According to ωB97M-V/SMD//B3LYP-D4 with 12 explicit outer waters, the aqueous equilibrium [VO2(H2O)4]⁺ + C3H4O4 ⇌ [VO2(C3H4O4)(H2O)3]⁺ + H2O (ligand, in any protonation state: malonate) (remark: not checked against measurements, and ωB97M-V/SMD's mean absolute error on binding constants is 1.8 log units) has a logarithmic equilibrium constant log K at 25 °C of -3.5 and a ΔrG° at 25 °C of 20.0 kJ/mol.
At the DFT-HSE06 level, the V(As)–N(As) pair in CuAu-I ordered InGaAs2 (P-4m2) (an ordered alloy, in the lowest form on its migration path) (remark: a rival form or path lies close; not checked against measurements) shows a charge-state +1 relaxation volume, Fermi level pinned to the valence band edge of -38.6 Å³ and a relaxation volume of the defect with charge +1, electron chemical potential at the CBM of -22.0 Å³.
At the DFT-HSE06 level, a Ga dangling bond (backed by two As and one O) near the interface of Al2O3 on cation-terminated In0.5Ga0.5As(001) (0.4 Å into the In0.5Ga0.5As from interface 1, the upper cation-terminated (001) face of In0.5Ga0.5As against Al2O3) (remark: one site in one model; one charge is only metastable; this method failed its lab check on Si and SiC) shows a defect transition level (+1/0) above EV of In0.5Ga0.5As of 0.85 eV and a defect transition level (0/-1) above EV of In0.5Ga0.5As of 0.95 eV.
At the HSE06 on r²SCAN geometries level, an O atom (neighbours Ga at 1.86 Å (which has 4 O), Zn at 1.97 Å (4 O), In at 2.19 Å (5 O), In at 2.35 Å (6 O); 3.06 Å from the defect) at an O vacancy holding one H (charge 0; as H on metal; the missing O was bonded to 2 In, 1 Ga and 1 Zn; nearest metals In at 2.0 Å, In at 2.0 Å, In at 2.6 Å, In at 3.3 Å and Ga at 3.5 Å) in amorphous In-Ga-Zn oxide (In:Ga:Zn = 5:1:3) (remark: a learned potential made the glass; the structure isn't a minimum in HSE06; it may ionize in a larger cell; this form is never the stable one in HSE06) shows a s-projected atomic spin population (PAW sphere) of 0.005 electrons and a spin-up minus spin-down p occupancy of the atom's PAW sphere of 0.040 electrons.